We ran DFT (PBEsol) on Pd2CsH in Fd-3m, cubic (remark: doubtful) and found that its hole effective mass (harmonic mean over directions) is 0.652 m_e.

When SnIrZrLi in F-43m, cubic is calculated with DFT-LDA, the hole effective mass (harmonic mean over directions) is 0.650 m_e.

When Cs2K2BeAs2 in R-3m is calculated with r²SCAN+D3(BJ), the hole effective mass (harmonic mean over directions) is 1.587 m_e.

When As4Se3SBr4 in Cm, monoclinic is calculated with SCAN, the hole effective mass (harmonic mean over directions) is 1.529 m_e.

We ran r2SCAN meta-GGA on PdLiKF6 in P312, trigonal (remark: doubtful) and found that its hole effective mass (harmonic mean over directions) is 6.931 m_e.

When SnHf2SSe5 in P3m1, trigonal is calculated with DFT-LDA (remark: doubtful: the gap is so narrow that the bands may be inverted), the hole effective mass (harmonic mean over directions) is 0.244 m_e.

We ran r2SCAN meta-GGA on HgNaCsSe2 in I-4m2, tetragonal and found that its hole effective mass (harmonic mean over directions) is 0.421 m_e.

We ran r²SCAN+D3(BJ) on Ti3ZrS8 in R-3m, rhombohedral and found that its hole effective mass (harmonic mean over directions) is 0.263 m_e.

When GaAlCa2Sb2O10 in C2, monoclinic is calculated with EV93 (remark: doubtful), the hole effective mass (harmonic mean over directions) is 2.276 m_e.

We ran optB86b-vdW on Sn2Cs2PSb in P3m1, trigonal and found that its hole effective mass (harmonic mean over directions) is 0.366 m_e.

We ran DFT (PBEsol) on RhInNa2Cl6 in R3, rhombohedral (remark: doubtful) and found that its hole effective mass (harmonic mean over directions) is 4.745 m_e.

When HfBa2S2Se2 in I4/mmm, tetragonal is calculated with DFT-LDA (remark: doubtful), the hole effective mass (harmonic mean over directions) is 0.779 m_e.